Computed values

We ran vdW-DF3-opt2 on tetragonal Ti$_4$IrAg in No. 123 (at a pressure of 8 GPa) and found that its volume is 15.3 Å³ per atom.

When triclinic Nb$_5$V$_3$Au$_4$ in No. 1 is calculated with r2SCAN+D3(BJ)-ATM+SOC (remark: doubtful: it includes the strain energy of another functional's geometry), the enthalpy of mixing ΔH$_{mix}$ from the C2/m end members V$_2$Au and Nb$_2$Au is 23.73 meV atom⁻¹.